Simulation summary

Crystal & Symmetry & System & Functional & Volume [Å³ per atom] \\
\hline
RuPt & Pmma & - & r²SCAN+rVV10 & 14.4 \\
zinc-blende BeTe & - & +1.5% biaxial strain in the (111) plane & GGA-PBEsol & 22.5 \\
HfIr2Zn & P4/mmm & - & r²SCAN & 15.3 \\
WMo2STe3Se2 & No. 8 & +3% biaxial strain in the (001) plane & LDA & 22.5 \\